Formula	Space group	System	Functional	E_vac − EF [eV]
Rh5V4	-	(100) thin film, ~8 Å thick ({110} of the parent cubic lattice)	MS-B86bl	4.12
Ir2BaAs2	I4/mmm	(100) face, d_slab = 4.0 Å	r2SCAN meta-GGA	4.43